Simulation summary

1. Bi2Te3-type diindium tritelluride (space group R-3m): r2SCAN+rVV10 formation energy -0.37 eV/atom; vs experiment: In2Te3 (F-43m): formation enthalpy = -47 kcal/mol (298 K)
2. LaMg2Ni9 (space group R-3m), (01-12) surface, ending in 3 Ni over Mg: r²SCAN tensile surface stress averaged over directions 0.9 N/m